Computed values

compound	symmetry	case	method	DFT-PBE energy gap E$_{g}$ [eV]
Li$_{6}$Ba$_{2}$Au	P4mm	compare: mixture	DFT-PBE	0.00